Computed values

[DFT (r2SCAN)] Hf2TaW3 (R-3m), (02-21) surface: electron work function = 3.93 eV
[DFT (r2SCAN)] Y3Ni11 intermetallic (Fm-3m), (110) surface: electron work function = 3.34 eV
[DFT (r2SCAN)] niobium molybdenum germanide (Nb2MoGe2) (P4/mbm), (211) surface: electron work function = 4.32 eV
[DFT (r2SCAN)] La2Ru intermetallic (Pnma), (110) surface: electron work function = 2.68 eV
[r²SCAN+rVV10] AgAu3Bi2 intermetallic (R-3m), (20-25) surface: electron work function = 4.50 eV
[r²SCAN+rVV10] barium calcium ruthenium oxide (BaCa2Ru2O7) (P42/mnm), (103) surface: electron work function = 3.56 eV
[DFT (r2SCAN)] Zr2W3Re intermetallic (Pmma), (101) surface: electron work function = 3.07 eV
[DFT (r2SCAN)] Zr4CuAl7 intermetallic (P2/m), (100) surface: electron work function = 4.13 eV
[DFT (r2SCAN)] TiGaAl2 intermetallic (I4/mmm), (112) surface: electron work function = 4.15 eV
[r²SCAN+rVV10] (011) CuAsTe surface (Pnma): electron work function = 5.03 eV
[DFT (r2SCAN)] iron cobalt silicide (FeCoSi2) (P21), (102) surface: electron work function = 4.63 eV
[DFT (r2SCAN)] nickel germanide (NiGe2) (Cmce), (110) surface, no spin: electron work function = 4.69 eV
[DFT (r2SCAN)] cobalt ruthenium phosphide (CoRuP2) (Pmn21), (120) surface, no spin: electron work function = 5.10 eV
[DFT (r2SCAN)] (001) Sc7O6N2 surface (Cmcm): electron work function = 2.24 eV
[r²SCAN+rVV10] Th2C (R-3m), (0001) surface: electron work function = 3.62 eV
[DFT (r2SCAN)] δ′-NbN (P63/mmc), (20-21) surface: electron work function = 3.67 eV [expt.: NbN (phase not stated): work function = 3.92 eV]
[DFT (r2SCAN)] TbFeAl2 intermetallic (Cmcm), (010) surface: electron work function = 2.83 eV
[r²SCAN+rVV10] tungsten cobalt phosphide (WCoP) (Pnma), (012) surface, no spin: electron work function = 4.57 eV
[DFT (r2SCAN)] rhodium iridium phosphide (RhIrP) (F-43m), (100) surface: electron work function = 5.02 eV
[DFT (r2SCAN)] (112) tetragonal Nb5Ge3 surface: electron work function = 3.77 eV
[DFT (r2SCAN)] nickel boride (Ni31B30) (C2/m), (010) surface, no spin: electron work function = 4.43 eV
[r²SCAN+rVV10] In4SnBi4 (I4/m), (110) surface: electron work function = 4.09 eV
[r²SCAN+rVV10] Cs4Cu21Au15 intermetallic (P-3m1), (0001) surface: electron work function = 2.00 eV
[DFT (r2SCAN)] aluminum iridium oxide (AlIr2O6) (Pbcn), (310) surface: electron work function = 6.25 eV